Simulation summary

crystal  case  theory  remark  log10 of the surface reaction rate constant relative to the adsorbed state, k in s⁻¹, T = 250 °C
clean (111) facet of Cu  reaction Ru(tmm)(CO)3 → Ru(CO)3* + tmm* (Ru(tmm)(CO)3 = tricarbonyl(trimethylenemethane)ruthenium) at a full inhibitor layer of 1-hexyne (bound by BuCCH → C6H9* + ½ H2; 6.1 per nm²), 1.48 nm² supercell, gas pressure 10 Pa  transition-state theory on rev-vdW-DF2//r2SCAN+rVV10  not checked against measurements; from a constrained structure, not a true saddle; the inhibitors move aside, over an unknown barrier; with estimated vibrations  -30.5
amorphous SiO2 with 4.1 OH per 100 Å² of surface  reaction O-[C5H15N2Si]* + Hf(NMe2)4 → O-Hf(NMe2)3* + [C5H15N2Si]NMe2 (Hf(NMe2)4 = tetrakis(dimethylamido)hafnium) at a full inhibitor layer of tris(dimethylamino)(methyl)silane (bound by SiMe(NMe2)3 + H* → SiC5H15N2* + C2H7N; 1.4 per nm²), 1.45 nm² supercell, gas pressure 10 Pa  transition-state theory on optB88-vdW//r2SCAN+rVV10  not checked against measurements; from a constrained structure, not a true saddle; one patch of a glass that a learned potential made; the slab has a lower form; the true top may be higher; with estimated vibrations  -7.1